r2SCAN gives Zr4HgC2Bi in P-6m2 a DOS near E_F (about ±0.2 eV) of 0.479 states/eV per atom.
HSE06 predicts that Ta2WSiC4 in P3m1 has a DOS near E_F (about ±0.2 eV) of 0.327 states/eV per atom.
HSE06 predicts that Ta2WMo6 in C2/m (+1% uniaxial strain along [001]) has a DOS near E_F (about ±0.2 eV) of 0.386 states/eV per atom, a total energy per atom referenced to zero strain of 1.447 meV per atom and a σ (uniaxial, tension positive) of 3.087 GPa.
PBEsol predicts that Ti2TaSiGe5 in C2 has a DOS near E_F (about ±0.2 eV) of 0.322 states/eV per atom.
r2SCAN gives LaCoGe3 in I4mm (-2% biaxial strain in the (001) plane) a DOS near E_F (about ±0.2 eV) of 0.329 states/eV per atom, a total energy per atom referenced to zero strain of 10.37 meV per atom and a direction-averaged in-plane stress σ_ip (positive for tension) of -4.520 GPa.
PBEsol predicts that V3PtB4 in Pmmm (+3% biaxial strain in the (001) plane, other dimensions held) has a DOS near E_F (about ±0.2 eV) of 0.801 states/eV per atom, a total energy per atom referenced to zero strain of 28.90 meV per atom and a direction-averaged in-plane stress σ_ip (positive for tension) of 15.91 GPa.
rev-vdW-DF2 gives B11 TiAg in P4/nmm (-0.8% uniaxial strain along [110]) a DOS near E_F (about ±0.2 eV) of 0.549 states/eV per atom.
r²SCAN+rVV10 gives Rh8CuNi in P4/mmm a DOS near E_F (about ±0.2 eV) of 1.303 states/eV per atom.
AM05 gives Mg4Pt3Hg in P4/mmm a DOS near E_F (about ±0.2 eV) of 0.298 states/eV per atom.
WC predicts that LiZrPd2 in P63/mmc has a DOS near E_F (about ±0.2 eV) of 0.503 states/eV per atom.
BLYP predicts that Y2AuPd3 in P4mm (+1.5% uniaxial strain along [100]) (remark: doubtful) has a DOS near E_F (about ±0.2 eV) of 0.404 states/eV per atom.
LDA gives Sr3MoS6 in C2/m (remark: doubtful: it relaxed to a cell whose proportions differ from the given one's by over 8%) a DOS near E_F (about ±0.2 eV) of 0.264 states/eV per atom.
LDA+U gives Eu3HgSTe3 in R3m a DOS near E_F (about ±0.2 eV) of 0.106 states/eV per atom, a spin polarization near E_F of 83.58 % and a maximum local spin moment of 6.747 Bohr magnetons.
LDA predicts that La2Rh3Zn in R-3m has a DOS near E_F (about ±0.2 eV) of 0.481 states/eV per atom.
vdW-DF-C09 gives 211 MAX phase Ti2AlC (+4.5% biaxial strain in the (10-10) plane) a DOS near E_F (about ±0.2 eV) of 0.374 states/eV per atom.
PBEsol gives Nb3Au2 in I4/mmm (+1% biaxial strain in the (001) plane) a DOS near E_F (about ±0.2 eV) of 0.668 states/eV per atom, a total energy per atom referenced to zero strain of 3.055 meV per atom and a direction-averaged in-plane stress σ_ip (positive for tension) of 2.917 GPa.